Calculated properties

formula  space group  case  functional  remark  result
Pt3Ga7  Im-3m  r2SCAN-relaxed structure  LAK + Boltzmann transport with a constant mean free path  the same calculation in r2SCAN missed its lab check; the mean Hall coefficient's sign depends on the scattering that is assumed  ordinary Hall effect (OHE) coefficient at 295 K (weak field, negative for electrons) 2.67 ×10⁻¹⁰ m³/C
reaction cyclo[CH2CH2CH2CHCHCH]* → chd* + H* on Si-terminated TiSi(210) (axes b < c < a)  -  chd: 1,3-cyclohexadiene  r2SCAN+rVV10//rev-vdW-DF2  not checked against measurements  reaction energy at infinite separation of the adsorbed species 0.29 eV
B-doped wurtzite GaN with B on 4.17% of cation sites  -  zero stress, single Ga46B2N48 SQS, homogeneous polarization switching via the nonpolar h-BN-like phase  LDA  -  spontaneous polarization P_s (half the switched charge along c) 139.0 μC cm⁻²
(0001) face of bare ruthenium  -  ordered monolayer of the carboxylic acid C13H10O2 (R-COOH → RCOO* + ½ H2, R = biphenyl-4-yl)  r2SCAN+rVV10 on rev-vdW-DF2 geometries  not checked against measurements; a small difference, which magnifies errors  energy change per molecule added on taking the packing density from 3.17 to 3.97 per nm² (negative if energy is released) -2.8 eV; energy change per molecule added on taking the packing density from 3.97 to 4.54 per nm² (negative if energy is released) -2.3 eV
polar orthorhombic (Pca21) ZrO2 with Sn on 18.8% of the cation sites  -  stress-free, one quasi-random Zr26Sn6O64 cell, uniform polarization reversal with oxygen crossing the cation planes, through Pbcm  PBEsol  the same calculation in r2SCAN+rVV10 missed its lab check; real films switch at far lower fields  forward-switching intrinsic E_c, from the steepest gradient of the energy–polarization path 13.4 MV/cm; intrinsic coercive field from the maximum slope of the switching path, backward 13.4 MV/cm
the reaction BO* → B* + O* on Si-terminated C54-TiSi2(111)  -  -  optB88-vdW//rev-vdW-DF2  the same calculation in rev-vdW-DF2 missed its lab check; the surface itself rearranges  forward activation barrier from the adsorbed reactant 0.99 eV
AlCl3 adsorbed on unsupported graphene  -  adsorbed without dissociation, 0.77/nm²  r2SCAN+rVV10  not checked against measurements; counts from the monomer, though the vapour can be largely dimers  E_ad (negative values indicate attraction to the surface) -0.52 eV
vacancy-compensated In-doped Pca2₁ HfO2, In on 6.25% of cation sites and vacancies on 1.56% of O sites  -  (111) epitaxial film, +2% biaxial strain, alloy modeled by one Hf30In2O63 SQS  r2SCAN+rVV10  -  density 10.046 g/cm3; effective polar phonon frequency ω_eff 284 cm^-1
aqueous half-reaction [VOCl(OH)(H2O)3]⁺ + e⁻ ⇌ [VOCl(OH)(H2O)2] + H2O  -  -  ωB97M-V/SMD//B3LYP-D4 with no outer waters and a literature proton hydration energy  this method missed its lab check; the method's mean absolute error on like measurements is 0.49 V  standard electrode potential vs SHE 1.66 V
fragmentation of adsorbed SiH2N(CH3)2 into N(CH3)2 and SiH2 adspecies on Si-terminated NbSi2(10-12)  -  -  harmonic transition-state theory on RPBE//rev-vdW-DF2  the barrier may be too low, as DFT didn't follow the whole path  lg(k_fwd/s⁻¹) at 200 °C 8.0; lg(k_fwd/s⁻¹) at 300 °C 8.9; lg(k_fwd/s⁻¹) at 400 °C 9.5; log10 of the site-normalized backward rate constant in s⁻¹ at unit coverages, 300 °C 7.7
4H-SiC  -  O_C–O_C pair, 4H polytype, charge 0, C1 symmetry, local vibrational mode: the 2nd highest of 2, in a phonon gap  r2SCAN  its lab check passed, but had no case like this  wave number within the harmonic approximation 665 cm^-1; harmonic mode frequency ω (¹⁸O/¹⁸O defect instead of ¹⁶O/¹⁶O) 654 cm^-1
Hf(HCl)NCl2 adsorbate on the Hf/N-terminated HfN(100) facet  -  -  rev-vdW-DF2  -  net QTAIM charge on the adsorbate -0.96 e; ΔΦ upon adsorption (1 adsorbate per 1.03 nm²) 0.46 eV; largest harmonic frequency of the adsorbed species 2082 cm^-1
In2O3 in the amorphous phase  -  In atom (bonded to 6 O; 2.57 Å from the defect) at interstitial H (charge +1; as a hydroxyl; nearest metals In at 2.5 Å, In at 2.6 Å, In at 2.9 Å, In at 3.1 Å and In at 3.3 Å)  HSE06 on r2SCAN geometries  such values missed their lab check, which had only other elements; a learned potential made the glass; the structure isn't a minimum in HSE06  ¹¹⁵In nuclear quadrupole coupling constant (C_Q) -220 MHz
antipolar o-ZrO2 (Pbca) with 3.12% Mg cation substitution compensated by 1.56% vacancies on the O sublattice  -  film constrained in plane to the (111) net of the polar phase, biaxially strained by -1%, own lowest-energy orientation, alloy modeled by one Zr31MgO63 SQS  r2SCAN  not checked against measurements  shortest lattice parameter of the pseudocubic cell 5.036 Å; length of the middle pseudocubic axis 5.090 Å; long-axis lattice parameter of the pseudocubic cell 5.253 Å
sinoite (Si2N2O)  -  v_Si–H_i pair, charge -2, spin 1/2, about C1 symmetry, nucleus: N with 3 Si at 1.72 to 1.75 Å, 2.65 Å from the atom with the most spin  r2SCAN on HSE06 geometries  -  e²Qq/h (¹⁴N) -1.75 MHz; net unpaired spin inside the atomic Voronoi polyhedron 0.087 electrons
RhAl  Pm-3m  free-standing 1.05 nm thick (110) film, 5 atomic layers, 300 K, current along [1-10]  PBEsol + non-self-consistent spin-orbit coupling on rescaled r2SCAN geometries  not checked against measurements  G_ball/W (ΔE_F = -0.2 eV) 5.81 G₀/nm; G_ball/W (ΔE_F = -0.1 eV) 5.26 G₀/nm; G_ball/W (ΔE_F = +0.1 eV) 4.75 G₀/nm; G_ball/W (ΔE_F = +0.2 eV) 5.48 G₀/nm
CH3CH2CH2C* → CH3CH2CHC* + H* on Co/Si-terminated CoSi(100)  -  -  optB88-vdW//rev-vdW-DF2  the same calculation in rev-vdW-DF2 missed its lab check  forward activation barrier from the adsorbed reactant 0.81 eV
hydroxylated α-cristobalite SiO2(101) with 4.9 single silanols per nm²  -  reaction O-SiH2(NEt2)* + O → O-SiH(NEt2)* + OH (hydrogen abstraction by a radical; following O-H* + SiH2(NEt2)2 → O-SiH2(NEt2)* + HNEt2; the grafted Si is bonded to one O of the surface), A = 1.63 nm² per surface cell  RPBE//r2SCAN+rVV10  not checked against measurements; the path was followed in a higher electronic state  reaction energy to the adsorbed product state, referenced to the separated reactants, before desorption -6.07 eV; desorption energy E_des (gaseous product) 5.41 eV
amorphous In-Ga-Zn oxide (In:Ga:Zn = 5:1:6)  -  O atom (of a hydroxyl; neighbours Zn at 2.05 Å (which has 4 O), In at 2.10 Å (6 O), In at 2.54 Å (6 O); H at 0.971 Å; 0.97 Å from the defect) at interstitial H (charge +1; as a hydroxyl; nearest metals Zn at 2.2 Å, Zn at 2.5 Å, In at 2.6 Å, In at 2.7 Å and Ga at 2.9 Å)  HSE06 ΔSCF on r2SCAN geometries  a learned potential made the glass; without the cell's charged background, about 0.2 eV higher per unit of positive charge  O 1s core-level binding energy shift relative to the O average in the defect-free film 1.86 eV
Pt  Fm-3m  point defect C_i, in equilibrium with CH4 and H2 at 1 bar each, compound phases excluded  PBEsol on rescaled r2SCAN geometries  the same calculation in r2SCAN missed its lab check on heats of solution; run without spin, though r2SCAN would give the crystal moments  log₁₀ solubility of C (C/host atomic ratio) at 100 °C -32.8; log₁₀ solubility of C (C/host atomic ratio) at 400 °C -15.8; log₁₀ solubility of C (C/host atomic ratio) at 800 °C -7.7
reaction Al(EtCp)(CH3)* → Al(CH3)* + (EtCp)* on Al/Ni-terminated NiAl(110)  -  -  RPBE//rev-vdW-DF2  this method puts whole depositions too far uphill  reaction energy at infinite separation of the adsorbed species 0.13 eV
intermediate in the aqueous cleavage of the Si-O bond of Si(CH3)-O at a corner of the cage Si4O6, whose other corners bear H (a cluster model of a low-k organosilicate) by HF  -  3 further explicit waters, etchant at 1 mol/L, associative path; at this point: adduct  ωB97M-V/SMD//B3LYP-D4  -  Wiberg bond order between the central Si and the leaving O 0.63; IAO net charge q(Si) of the central atom 1.78 e; intrinsic atomic orbital (IAO) charge of the departing oxygen -0.99 e; Wiberg bond order of the new Si–F bond 0.41
W  Im-3m  off-center substitutional C at the W site  r2SCAN  not checked against measurements  formation energy relative to the most stable C site 1.50 eV
Si  -  point defect Ti_i, lowest formation energy configuration for each q  DD-r2SCAN  -  relaxation volume ΔV_rel of the +2 charge state, Fermi energy at the valence band edge 10.8 Å^3; relaxation volume in charge state +2 with the Fermi level at the conduction band minimum 5.3 Å^3; formation energy shift per percent of tensile biaxial (001) strain, q = +2, at E_F = E_V -84 meV/%; rate of change of the formation energy with uniaxial-stress tensile strain along [110], q = +2, Fermi energy at the valence band edge, lowest value over orientations -41 meV/%; maximum strain derivative of the defect formation energy over orientations, uniaxial tension along [110], charge state +2, Fermi level at the VBM -38 meV/%